Computed values

r2SCAN+rVV10 gives an atomic Cl adsorbate on a bare amorphous HfO2 slab (surface concentration 0.84E14 cm-2) (remark: one small patch, and a learned potential made the glass) a shortest bond from adsorbate Cl to surface Hf of 2.52 Å.